Computed values

Crystal  Symmetry  System  Theory  Remark  net magnetization [μ_B/atom]
FePb4  P4/mcc  -  LDA  -  0.3
Ca2CuF8  C2/m, #12  -  HSE12  -  0.1
NpI3  P63/m, #176  -  HISS  not the ground state  1.0
Y3CoZn2  P4/mmm  -  AM05  -  0.1
TiMoNbO6  P-31c  -  TASK  not the ground state  0.3
RbKMoCl4Br2  C2, #5  +2.4% uniaxial strain along [001]  HSE06  -  0.2
Ba6Re2N6O  R-3, #148  -  r²SCAN  -  0.0
EuPd3B  Pm-3m  -  HISS  -  1.5
ReF6  R-3  at 1 GPa  rVV10  -  0.1
Li14Mn2O9  P-3  +3% biaxial strain in the (0001) plane, other dimensions held  SCAN+rVV10  -  0.4
Y5ScFe2O2  Amm2, #38  -  GGA-PBEsol  doubtful  0.0
Ba3Fe2CuO8  Pmmm, #47  -  WC  -  0.5
Fe3CoPdIr  P3m1  -  GGA-PBEsol  -  1.7
VSe  P63/mmc, #194  -  r²SCAN  not the ground state  1.5
NiNbGe2  P4/nmm, #129  spins alternating (110) planes  r²SCAN  -  0.0
Ir2Co7Ni  P3m1, #156  at 10 GPa  r²SCAN  -  1.4
TaNbCo3Ni3  Amm2, #38  -  LDA  -  0.0
V3NiO8  Cm  -  r2SCAN+rVV10  -  0.2
NbMo2CrN2  P4mm  +3% biaxial strain in the (001) plane  LDA  -  0.3
MnPd  P4/mmm, #123  +1.5% uniaxial strain along [001], other dimensions held  rSCAN  -  0.0
Ti2MnF9  P-3m1, #164  -  WC  -  0.5
Dy2Pt5Si2  P4/mmm, #123  -  WC  -  1.1
MnTe2  R-3m, #166  -  rev-vdW-DF2  -  0.9
Fe8GaN4  I4/m  -  r²SCAN  -  0.8
CoCuAl  Imma, #74  -  GGA-PBEsol  -  0.3
CoNiO3  R-3, #148  -  GGA-PBEsol  -  0.2
CrCu2  I4/mmm  -  WC  -  0.0
Ti3RuCoCu  I4/mmm, #139  I4/mmm order with 80% unlike pairs  r²SCAN  -  0.1
BaCrF6  Fm-3m, #225  spins parallel  optPBE-vdW  -  0.2
IrAg2Ni  I4/mmm, #139  on the lattice of IrCo2Ni  r²SCAN  -  0.2
YLuTi2O6  P-3m1, #164  on the lattice of YLuAl2O6  HSE06  doubtful: a missing or small moment may come from starting with too little spin, or none  0.0
Ti2MnFe  Fm-3m  -  LDA  -  0.1